First-principles data

r2SCAN run on Y2Sc3In3N8 in Pmm2 finished: static dielectric constant κ = 48.7
r2SCAN run on Al2O3 in No. 148, neutral H interstitial (H(i)), 70-atom supercell, O-rich conditions finished: formation energy = 5.02 eV